Simulation summary

ωB97M-V/SMD//B3LYP-D4 with no outer waters run on SnCl(OH)4(H2O)⁻ (aq), octahedral, singlet finished: HOMO energy level (E_HOMO) = -10.323 eV, orbital energy of the possibly diffuse LUMO = 0.335 eV, gas-to-solution transfer energy (continuum solvent model) = -319.9 kJ/mol, electric dipole moment μ (centre-of-mass origin) = 6.44 D
ωB97M-V/SMD//B3LYP-D4 with no outer waters run on [WO(OH)2(H2O)3]²⁺(aq), distorted octahedral, singlet finished: HOMO energy level (E_HOMO) = -12.545 eV, orbital energy of the possibly diffuse LUMO = -0.963 eV, gas-to-solution transfer energy (continuum solvent model) = -1084.6 kJ/mol, electric dipole moment μ (centre-of-mass origin) = 17.21 D
ωB97M-V/SMD//B3LYP-D4 with no outer waters run on C3H6NO3⁻ in water, singlet, protonated at alcohol O; ligand, in any protonation state: L-serinate finished: HOMO energy level (E_HOMO) = -9.376 eV, orbital energy of the possibly diffuse LUMO = 1.134 eV, gas-to-solution transfer energy (continuum solvent model) = -302.2 kJ/mol, electric dipole moment μ (centre-of-mass origin) = 9.94 D
ωB97M-V/SMD//B3LYP-D4 with no outer waters run on aqueous [Zn(C2H2N3)(H2O)5]⁺, octahedral, singlet, ligand bound by 1 ring N; ligand, in any protonation state: 1,2,4-triazole finished: HOMO energy level (E_HOMO) = -9.541 eV, orbital energy of the possibly diffuse LUMO = 0.418 eV, gas-to-solution transfer energy (continuum solvent model) = -376.7 kJ/mol, electric dipole moment μ (centre-of-mass origin) = 17.30 D
ωB97M-V/SMD//B3LYP-D4 with no outer waters run on aqueous C6H20N4²⁺, singlet, protonated at amine N ×2; ligand, in any protonation state: triethylenetetramine finished: HOMO energy level (E_HOMO) = -9.415 eV, orbital energy of the possibly diffuse LUMO = 1.081 eV, gas-to-solution transfer energy (continuum solvent model) = -800.3 kJ/mol, electric dipole moment μ (centre-of-mass origin) = 4.17 D
ωB97M-V/SMD//B3LYP-D4 with no outer waters run on aqueous [Zn(C3H6NO3)(H2O)4]⁺, octahedral, singlet, ligand bound by 1 amine N and 1 carboxyl O, protonated at alcohol O; ligand, in any protonation state: L-serinate finished: HOMO energy level (E_HOMO) = -9.924 eV, orbital energy of the possibly diffuse LUMO = 0.430 eV, gas-to-solution transfer energy (continuum solvent model) = -419.1 kJ/mol, electric dipole moment μ (centre-of-mass origin) = 18.08 D
ωB97M-V/SMD//B3LYP-D4 with no outer waters run on [NbF4(OH)(H2O)] in aqueous solution, distorted octahedral, singlet finished: HOMO energy level (E_HOMO) = -12.674 eV, orbital energy of the possibly diffuse LUMO = -0.085 eV, gas-to-solution transfer energy (continuum solvent model) = -80.7 kJ/mol, dipole moment μ = 1.82 D
ωB97M-V/SMD//B3LYP-D4 with no outer waters run on [Ti(OH)(H2O)5]²⁺(aq), octahedral, doublet finished: HOMO energy level (E_HOMO) = -8.964 eV, orbital energy of the possibly diffuse LUMO = 0.325 eV, gas-to-solution transfer energy (continuum solvent model) = -974.2 kJ/mol, electric dipole moment μ (centre-of-mass origin) = 11.04 D